First-principles data

Formula	Symmetry	Theory	Result
caesium hexachloroniobate(V)	C2/c, no. 15	r2SCAN+rVV10	magnitude of CQ(Nb) 3.06 MHz; maximum niobium nuclear quadrupole resonance (NQR) frequency 0.506 MHz
MgTi2Se4	C2/m, no. 12	r2SCAN	magnitude of CQ(Ti) 17.3 MHz; maximum titanium nuclear quadrupole resonance (NQR) frequency 3.70 MHz
Pd8CuAl2	C2/m, no. 12	r2SCAN	magnitude of CQ(Al) 3.78 MHz; maximum aluminum nuclear quadrupole resonance (NQR) frequency 1.11 MHz
C17H12BrClN2O	P-1, no. 2	r2SCAN+rVV10	magnitude of CQ(Br) 546 MHz; maximum bromine nuclear quadrupole resonance (NQR) frequency 273 MHz; chlorine electric field gradient (Vzz) 34.8 ×10²¹ V/m²; ηQ(Cl) 0.11; magnitude of CQ(Cl) 68.7 MHz; maximum chlorine nuclear quadrupole resonance (NQR) frequency 34.4 MHz
TaNb2Sb	P4_2/mmc, no. 131	r2SCAN	magnitude of CQ(Nb) 9.12 MHz; maximum niobium nuclear quadrupole resonance (NQR) frequency 1.50 MHz; antimony electric field gradient (Vzz) -1.75 ×10²¹ V/m²; ηQ(Sb) 0.74; magnitude of CQ(Sb) 23.0 MHz; maximum antimony nuclear quadrupole resonance (NQR) frequency 6.35 MHz
ZrNi4P2	P4_2/mnm, no. 136	r2SCAN	magnitude of CQ(Ni) 8.48 MHz; maximum nickel nuclear quadrupole resonance (NQR) frequency 4.53 MHz; phosphorus electric field gradient (Vzz) 1.30 ×10²¹ V/m²; ηQ(P) 0.46
Mn2GeCl6	C2/m, no. 12	r2SCAN+U+rVV10	magnitude of CQ(Ge) 10.4 MHz; maximum germanium nuclear quadrupole resonance (NQR) frequency 1.71 MHz
LuInO3	Pnma, no. 62	r2SCAN	magnitude of CQ(In) 149 MHz; maximum indium nuclear quadrupole resonance (NQR) frequency 24.4 MHz
LiSr3FeO6	R-3c, no. 167	r2SCAN+U	magnitude of CQ(Sr) 52.8 MHz; maximum strontium nuclear quadrupole resonance (NQR) frequency 8.44 MHz; iron electric field gradient (Vzz) -0.43 ×10²¹ V/m²; ηQ(Fe) 0.00; oxygen electric field gradient (Vzz) 10.4 ×10²¹ V/m²; ηQ(O) 0.06
Ba2Au5Ga	I4mm, no. 107	r2SCAN	magnitude of CQ(Ga) 10.9 MHz; maximum gallium nuclear quadrupole resonance (NQR) frequency 5.45 MHz
Y5In2Ga2	Cmce, no. 64	r2SCAN	magnitude of CQ(Ga) 13.3 MHz; maximum gallium nuclear quadrupole resonance (NQR) frequency 7.29 MHz
C6H12ClNO3	P2_1, no. 4	r2SCAN+rVV10	magnitude of CQ(Cl) 5.23 MHz; maximum chlorine nuclear quadrupole resonance (NQR) frequency 2.89 MHz